Computed values

DFT-r2SCAN run on an O vacancy in amorphous Ga-Zn oxide (Ga:Zn = 1:1), 162-atom sample no. 3, Fermi level at the conduction band minimum, against ½O2 (remark: a learned potential made the glass; not checked against measurements) finished: formation plus migration energy for long-range diffusion, from the lowest-energy site, charge state +2 = 4.42 eV
HISS run on interstitial hydrogen in amorphous gallium zinc oxide (Ga:Zn = 1:2), E_F at CBM, ½H₂ as reference state, 156-atom structure no. 6 (remark: a learned potential made the glass; the activation energy is too high, to judge by measurements; a lower path may be missing) finished: formation plus migration energy for long-range diffusion, from the lowest-energy site, charge state +1 = 1.14 eV